{"formula": "RbGeH3", "sg": "P21/m", "xc": "G0W0 with the Bethe-Salpeter equation (from r2SCAN)", "energy of the lowest-lying direct excitonic state at the G₀W₀+BSE level [eV]": 3.96, "computed binding energy of the exciton associated with the optical gap [eV]": 0.61}
{"formula": "LaAu3Si", "sg": "I4mm", "xc": "DFT-r2SCAN", "B0 [GPa]": 112}
{"formula": "rhombohedral RbCd(NO₂)₃", "sg": "R3", "xc": "DFT-PBE", "formation energy per atom [eV per atom]": -0.65}
{"formula": "hexagonal Rb₂Te₂", "sg": "P6̄2m", "xc": "r2SCAN+rVV10", "magnetization M [Bohr magnetons per atom]": 0.00}
{"formula": "tetragonal Ta₃Si", "sg": "I4̄", "case": "spin polarisation off", "xc": "DFT-PBE", "mean atomic volume [Å³/atom]": 17.0}
{"formula": "tetragonal LiBa₂ZrN₃", "sg": "P4/nmm", "case": "spin polarisation off", "xc": "DFT-r2SCAN", "mean atomic volume [Å³/atom]": 17.9}
{"formula": "tetragonal Li₅NS", "sg": "P4/mmm", "xc": "r2SCAN+rVV10", "mean atomic volume [Å³/atom]": 10.7}
{"formula": "cubic AmTe", "sg": "Fm3̄m", "xc": "r2SCAN+rVV10", "shear modulus of elasticity [GPa]": 27, "Young's modulus E [GPa]": 68}